Calculated properties

PBE+D3(BJ) predicts that GeSnO2 in P4mm (at 2 GPa) has a lowest zone-centre optic mode frequency (negative when imaginary) of 89.70 1/cm. GFN1-xTB (tight binding) predicts that In2AlP2As in P3m1 has a lowest zone-centre optic mode frequency (negative when imaginary) of 24.39 1/cm. MEAM (force field) gives NiFe5Mn2 in Amm2 a lowest zone-centre optic mode frequency (negative when imaginary) of 97.91 1/cm. GFN1-xTB (tight binding) predicts that In2Ga3P4As in Imm2 has a lowest zone-centre optic mode frequency (negative when imaginary) of 49.22 1/cm. PET-OMat-S (machine-learned potential) predicts that ScYN2 in R-3m has a lowest zone-centre optic mode frequency (negative when imaginary) of 116.1 1/cm. PET-OMat-S (machine-learned potential) gives K2TeBr3I3 in R3m a lowest zone-centre optic mode frequency (negative when imaginary) of -35.19 1/cm. MACE-MPA-0 (machine-learned potential) predicts that trigonal BaSi2 in P-3m1 (+4.5% shear strain between [11-20] and [0001]) has a lowest zone-centre optic mode frequency (negative when imaginary) of 115.3 1/cm. Tersoff (force field) predicts that Ge3Si in P-6m2 has a lowest zone-centre optic mode frequency (negative when imaginary) of 78.24 1/cm. PET-MAD-S 1.6 (machine-learned potential) predicts that InSn3 in Pm-3m has a lowest zone-centre optic mode frequency (negative when imaginary) of -53.53 1/cm. PET-OMAD-S (machine-learned potential) predicts that LaBaSi4 in P2/m has a lowest zone-centre optic mode frequency (negative when imaginary) of -47.91 1/cm. GGA-PBEsol predicts that SnTi in P63/mmc has a lowest zone-centre optic mode frequency (negative when imaginary) of 44.26 1/cm. PET-OMat-S (machine-learned potential) gives TiNbO4 in Cmmm a lowest zone-centre optic mode frequency (negative when imaginary) of 81.39 1/cm. EAM (force field) predicts that Al7Ni3 in Im-3m has a lowest zone-centre optic mode frequency (negative when imaginary) of -64.73 1/cm. PET-MAD-S 1.6 (machine-learned potential) gives SnGe5Te6 in Pm a lowest zone-centre optic mode frequency (negative when imaginary) of 38.40 1/cm. PET-OMat-S (machine-learned potential) predicts that VHf2Y in Pmm2 has a lowest zone-centre optic mode frequency (negative when imaginary) of 44.16 1/cm. GGA-PBE predicts that Zr2ScNaO6 in Amm2 has a lowest zone-centre optic mode frequency (negative when imaginary) of -82.64 1/cm. PBE+D3 predicts that Sn2GeSi in P-4m2 (under 6 GPa) has a lowest zone-centre optic mode frequency (negative when imaginary) of 39.08 1/cm. optB88-vdW predicts that In2NP in P3m1 has a lowest zone-centre optic mode frequency (negative when imaginary) of 58.24 1/cm. SevenNet-l3i5 (machine-learned potential) gives MnHfO3 in R3c a lowest zone-centre optic mode frequency (negative when imaginary) of 117.8 1/cm. GGA-PBE gives SnCu2Ag in Fm-3m a lowest zone-centre optic mode frequency (negative when imaginary) of 108.0 1/cm. PET-OMat-S (machine-learned potential) gives CoFePd2 in Pmm2 a lowest zone-centre optic mode frequency (negative when imaginary) of 99.45 1/cm. MACE-MPA-0+D3(BJ) (machine-learned potential) predicts that TiSiO4 in I-4 has a lowest zone-centre optic mode frequency (negative when imaginary) of 105.0 1/cm. MACE-MPA-0 (machine-learned potential) gives a 2D sheet of HfSe2 (in-plane uniaxial ε = +2.4%, ⊥ shortest lattice translation) a lowest zone-centre optic mode frequency (negative when imaginary) of 103.5 1/cm. EAM (force field) gives L10 PdPt a lowest zone-centre optic mode frequency (negative when imaginary) of 122.4 1/cm. GGA-PBE predicts that MgGeO3 in R-3 (on the lattice of MgSiO3) has a lowest zone-centre optic mode frequency (negative when imaginary) of 211.7 1/cm, a direction-averaged optical dielectric constant of 3.443, a directionally averaged long-wavelength refractive index of 1.856 and a refractive index difference n_e − n_o of -0.060. Experiment gives unstrained MgGeO3 (phase not stated) a refractive index of 1.759 (at 589 nm, greatest principal value). GGA-PBEsol predicts that AlIn3P4 in R3m ((0001) in-plane biaxial strain of -2%) has a lowest zone-centre optic mode frequency (negative when imaginary) of 42.70 1/cm. SevenNet-l3i5 (machine-learned potential) predicts that Mo2W in Fmmm ((001) in-plane biaxial strain of -0.75%) has a lowest zone-centre optic mode frequency (negative when imaginary) of 81.94 1/cm. PET-MAD-S 1.6 (machine-learned potential) gives InBPSb in Pmm2 a lowest zone-centre optic mode frequency (negative when imaginary) of 70.70 1/cm. rVV10 gives Mo2S2SeTe in P3m1 (+1% biaxial strain in the (0001) plane, other dimensions held) a lowest zone-centre optic mode frequency (negative when imaginary) of 23.63 1/cm. GGA-PBEsol gives half-Heusler CoTiSb ((111) in-plane biaxial strain of -2%) a lowest zone-centre optic mode frequency (negative when imaginary) of 244.5 1/cm, a direction-averaged optical dielectric constant of 19.61 and a directionally averaged long-wavelength refractive index of 4.429. GGA-PBE predicts that a 2D sheet of MoSSe has a lowest zone-centre optic mode frequency (negative when imaginary) of 199.4 1/cm. GGA-PBEsol predicts that K5RbI6 in C2/m has a lowest zone-centre optic mode frequency (negative when imaginary) of 38.93 1/cm.